| Crystal | Space group | System | Method | Remark | Result |
|---|---|---|---|---|---|
| trigonal Al<sub>2</sub>YGe<sub>2</sub> | P-3m1, No. 164 | Al_Ge + Ge_Al antisite pair, charge: 0 | DFT-r2SCAN | - | energy cost of swapping two nearby atoms 1.49 eV |
| Ca4Ti4O11 | P1 | - | r²SCAN+U | - | V/N 11.9 Å³ per atom |
| B2 strontium sulphide (110) surface | - | top layer SrS, then SrS | DFT-r2SCAN | - | position of filled surface states above the valence band edge 0.37 eV; direction-averaged surface stress (tensile positive) 1.2 N/m |
| rhombohedral Ga<sub>4</sub>HgAs<sub>4</sub>Se | R3m, No. 160 | neutral Hg vacancy defect, Hg-rich | r²SCAN+rVV10 | - | formation energy before relaxation 2.16 eV; total moment difference (final − initial) 0.0 μ_B |
| 1T-germanium diiodide (10-10) surface | - | top layer I, then Ge | r²SCAN+rVV10 | - | Δz of surface I (positive away from the slab center) -0.04 Å |
| orthorhombic SnAg<sub>2</sub>Te<sub>3</sub> (110) surface | Cmc2<sub>1</sub>, No. 36 | top layer AgSnTe<sub>2</sub>, then Ag<sub>2</sub>Te<sub>2</sub> | r²SCAN+rVV10 | - | E<sub>surf</sub> 0.35 J m⁻² |
| monoclinic Cd<sub>2</sub>HgS<sub>3</sub> | Cc, No. 9 | substitutional Li impurity at the Hg site, in the growth that favours it most | r²SCAN+rVV10 with HSE06 band edges | - | defect formation energy with E<sub>F</sub> halfway between the VBM and CBM 0.39 eV |
| trigonal Zr<sub>5</sub>Te<sub>6</sub> (11-20) surface | P-3m1, No. 164 | top layer Zr<sub>2</sub>Te<sub>4</sub> (out of Zr<sub>3</sub>Te<sub>6</sub>), then Zr | r²SCAN+rVV10 | - | work function Φ 4.29 eV |
| ZrAl3-type Pd<sub>3</sub>Mn (001) surface | - | top layer MnPd, then 2 Pd | DFT-r2SCAN | - | work function Φ 4.47 eV |
| Cd2ZnO3 | Imm2 | F on O's site, site 4d at 0 0.15 0.78, in the growth that favours it most | r²SCAN with HSE06 band edges | further charges may be stable; Its formation energy is below zero at every Fermi level, so either the crystal takes up this defect in bulk, or a competing phase that would limit it isn't listed | defect formation energy with E<sub>F</sub> halfway between the VBM and CBM -1.08 eV |
| lisiguangite (PtCuBiS<sub>3</sub>) | - | Cu vacancy defect, in the growth that favours it most | r²SCAN with HSE06 band edges | - | charge-state 0 formation energy (E<sub>F</sub> at the VB maximum) 1.12 eV; charge-state -1 formation energy (E<sub>F</sub> at the VB maximum) 1.13 eV |
| KEuPdO3 | C2/m | (201) surface, ending in O over Eu | DFT-r2SCAN | - | site-projected magnetic moment of the outermost Eu atoms 6.14 μ_B |